crystal & symmetry & case & functional & remark & result \\
\hline
baddeleyite (zirconia) & - & fluorine–hafnium complex (F_O–Hf_Zr), charge 0, spin 1/2, on the O site with 3 Zr at a mean 2.09 Å, about C1 symmetry, nucleus: Zr with 7 O at 2.09 to 2.28 Å, 3.37 Å from the atom with the most spin & PBEsol on HSE06 geometries & not checked against measurements & e²qQ/h (⁹¹Zr) -20.5 MHz \\
tantalum nitride & P-62m & iridium diffusion via vacancies, substituting for Ta, as a complex with a vacant Ta site & r²SCAN & - & QTAIM (Bader) net atomic charge of Ir at the saddle point -0.23 e; magnetic moment of Ir at the transition state 0.01 μB; V_rel (saddle point) 5.4 Å3; minimum Ir-N distance at the transition state 2.04 Å; minimum Ir-Ta distance at the transition state 2.49 Å \\
bixbyite In2O3 & Ia-3 & Mo on In's site next to interstitial O, charge +1, C1 symmetry, local vibrational mode: the highest of 6, mainly a stretch of Mo-O & RPBE at r²SCAN's lattice & its lab check passed, but had no case like this & harmonic frequency ω 818 cm⁻¹ \\
NH2 on Ir(211) in the presence of preadsorbed Cp (1.6 × 10¹⁴ cm⁻²) & - & simulation cell of 1.82 nm² in the surface plane & rev-vdW-DF2 & this method missed its lab check on clean surfaces & ΔEf [NH3(g)/H2(g) reference] -1.11 eV \\
Si(110) with a full monolayer of H, one bound to each top Si atom & - & C atom (in C5H3F6O2; bonded to 3 F and C; one of 2 alike) of reacted hexafluoroacetylacetone (enol) (turned into C5H3F6O2 (with H from the slab, on Si)), coverage = 0.80/nm2 & r²SCAN ΔSCF on r²SCAN+rVV10 geometries & not checked against measurements; other products may be lower & C 1s chemical shift relative to C bonded to 3 F and C in gas-phase Hhfac, mean of 2 such atoms -1.96 eV; initial-state part of the C 1s shift (relative to C bonded to 3 F and C in gaseous Hhfac, a mean over 2 such atoms) -0.64 eV; final-state (screening) part of the C 1s shift (relative to C bonded to 3 F and C in gaseous Hhfac, a mean over 2 such atoms) -1.32 eV \\
pristine Rh(111) & - & ordered monolayer of the phosphonic acid C8H19O3P (R-PO(OH)2 → RPO3* + H2, R = octyl), 3.22 molecules/nm², 1 per cell & rev-vdW-DF2 & not checked against measurements & average reaction energy per adsorbate (uncoated surface and gas as reference, negative = favourable) -1.37 eV; grafting energy per unit area from the vapour onto the ungrafted surface (negative = favourable) -4.4 eV/nm²; work function of the bare surface 5.46 eV \\
gas-phase abstraction Rh(EtCp)(chd) + OH → Rh(cyclo[C(CHCH3)CHCHCHCH])(chd) + H2O & - & chd: 1,3-cyclohexadiene & ωB97M-V//ωB97X-D3(BJ) & - & κ_Eckart (highest TS, 100 °C) 1; κ_Eckart (highest TS, 200 °C) 1; κ_Eckart (highest TS, 300 °C) 1; κ_Eckart (highest TS, 400 °C) 1 \\
HZO & Pc & interstitial nitrogen (N_i), spin magnetic moments of 0 and 1 μB in charge states +3 and +2, respectively, metastable in charge state +2 & DD-r²SCAN & - & generalised configuration coordinate offset ΔQ between the +3 and +2 charge states 6.64 amu^½ Å; ΔR_max between charge states +3 and +2 1.01 Å \\
amorphous La2Hf2O7 & - & reaction La-O + HF → La-F + H-O of one molecule with one La-O bond, mean over 3 typical bonds & r²SCAN on r²SCAN+rVV10 geometries & the same calculation in r2SCAN+rVV10 missed its lab check on reaction energies; a learned potential made the glass; the search is unsure in glasses with a metal; at some sites the attacked bond doesn't fully break & ΔE_rxn (vs. free molecule + empty glass, negative = favourable) -0.68 eV \\
polar orthorhombic hafnium oxide & Pca21 & carbon–vacancy complex (C_O–V_O), charge +2, at a 3-fold site of O, C1 symmetry, atom: the defect's C, with 1 O and 4 Hf as neighbours & r²SCAN & - & on-site force constant along the stiffest axis (all other atoms fixed) 27.5 eV/Å²; on-site IFC (intermediate axis, other atoms fixed) 15.6 eV/Å²; on-site IFC (softest axis, other atoms fixed) 5.52 eV/Å² \\
ZnO & P63mc & wurtzite structure, under a constant hydrostatic pressure of 8 GPa, in shear on (0001) along [1-100], other stresses relaxed, stress and strain counted from the hydrostatic state & RPBE & - & true (Cauchy) shear stress when sheared by 21% 5.54 GPa; true (Cauchy) shear stress when sheared by 24.5% 6.04 GPa; true (Cauchy) shear stress when sheared by 28% 6.41 GPa; true (Cauchy) shear stress when sheared by 31.5% 6.60 GPa; true (Cauchy) shear stress when sheared by 35% 6.51 GPa; true (Cauchy) shear stress when sheared by 38.5% 5.90 GPa \\
amorphous In-Ga-Zn-O (In:Ga:Zn = 1:4:1) & - & O atom (bonded to 1 In and 2 Ga; 2.54 Å from the defect) at an O vacancy holding one H (charge -1; as H on metal; the missing O was bonded to 1 In and 3 Ga; nearest metals Ga at 1.8 Å, Ga at 2.0 Å, In at 2.5 Å, Ga at 2.5 Å and Ga at 3.1 Å) & r²SCAN & such values missed their lab check; a learned potential made the glass; metals trap two of the electrons, and in HSE06 such forms are almost never as stable as charge +1 & ¹⁷O quadrupole coupling constant (C_Q) 5.80 MHz; asymmetry parameter η of the electric field gradient tensor 0.29 \\